Within HSE06, Al$_4$PN$_3$ in Pm$\bar{3}$m (remark: doubtful: the cell and its end members may not have kept one structure) is found to have an energy of mixing from AlN and AlP in the Fm-3m structure of 597.6 meV/atom. Within r2SCAN, Al$_4$P$_3$N in Pm$\bar{3}$m (remark: doubtful: the cell and its end members may not have kept one structure) is found to have an energy of mixing from AlN and AlP in the Fm-3m structure of 408.5 meV/atom.